When C14H34N4O4 in P-1 is calculated with r²SCAN+rVV10, the electron effective mass at 7° from the a axis is 1.2 m₀, the conduction-band effective mass at 10° from [01−1] is 5.1 m₀ and the conduction-band effective mass at 22° from [1−1−1] is 11 m₀.
When Na3AsOS3 in Cmc21 is calculated with DFT-r2SCAN, the electron effective mass along the b axis is 0.40 m₀, the a-axis electron effective mass is 0.45 m₀ and the electron mass parallel to the c-axis is 1.6 m₀.
When GaSiTe3 in P-31m, no. 162 is calculated with r²SCAN+rVV10, the conduction-band effective mass parallel to the ab plane is 0.33 m₀ and the electron mass parallel to the c-axis is 0.36 m₀.
We ran r²SCAN+rVV10 on TcSO6F in P2_1/c, no. 14 and found that its electron mass parallel to the c-axis is 7.8 m₀ and its effective mass of electrons normal to the (100) plane is 20 m₀.